First-principles data

Crystal, Symmetry, Theory, Remark, Result
a-Hf0.5Sn0.5O1.22N0.52 in contact with GaN, -, r²SCAN, a learned potential made the glass, insulator density 7.63 g/cm^3; high-frequency dielectric constant of the insulator 4.96
YP(100)/In4Se3(010) Schottky contact, -, r²SCAN+rVV10 with HSE06 band edges, this method failed a lab check: a barrier's change between two metals on one substrate, n-type Schottky barrier 0.277 eV; p-type Schottky barrier 0.346 eV
Sr3P4(010) on top of Sr4P2O(101), -, r²SCAN+rVV10, -, ideal work of separation 0.792 J/m^2; shortest nearest-neighbor distance across the interface 2.31 Å; interfacial dipole energy 0.711 eV
MgAl2Se4(0001)/Cu2O(111), -, r²SCAN+rVV10 with HSE06 band edges, -, valence band offset ΔE_v (positive if lower in Cu2O) -0.497 eV; conduction band offset ΔE_c (positive if lower in Cu2O) -0.491 eV
Pmn21 WTe2(001) on R-3m Sr2NBr(10-14), -, r²SCAN+rVV10, this method failed a lab check: work of separation, ideal work of separation 0.434 J/m^2
BaNiF6(11-20) on top of monoclinic HfO2(11-1), -, r²SCAN+rVV10, -, ideal work of separation 0.815 J/m^2; shortest nearest-neighbor distance across the interface 2.20 Å; interfacial dipole energy 0.0274 eV
Ni3S2(01-12)/P2O5(100) Schottky contact, -, r²SCAN+rVV10 with HSE06 band edges, this method failed a lab check: a barrier's change between two metals on one substrate, n-type Schottky barrier 0.979 eV; p-type Schottky barrier 6.63 eV
Zn0.0625Cd0.9375Te/Hg0.375Cd0.3125Mg0.3125Te on CdTe(001), -, HSE06+SOC, -, conduction band offset ΔE_c (positive if lower in Zn0.0625Cd0.9375Te) -0.196 eV; valence band offset ΔE_v (positive if lower in Hg0.375Cd0.3125Mg0.3125Te) 0.00798 eV; calculated band gap of Zn0.0625Cd0.9375Te 1.27 eV; calculated band gap of Hg0.375Cd0.3125Mg0.3125Te 1.08 eV
ThTe(110)/Ag2SiO3(001) Schottky contact, -, r²SCAN+rVV10 with HSE06 band edges, this method failed a lab check: a barrier's change between two metals on one substrate, n-type Schottky barrier 0.166 eV; p-type Schottky barrier 1.85 eV
KCl(001) (rock salt type)–Pt(001) interface, -, r²SCAN+rVV10 with HSE06 band edges, -, n-type Schottky barrier 3.53 eV
(102) lanthanum copper oxyselenide surface, "P4/nmm, tetragonal", r²SCAN, -, specific surface energy 0.60 J/m^2
TiN(100) on top of As2Se3(010), -, r²SCAN+rVV10, -, shortest nearest-neighbor distance across the interface 2.69 Å; interfacial dipole energy -1.92 eV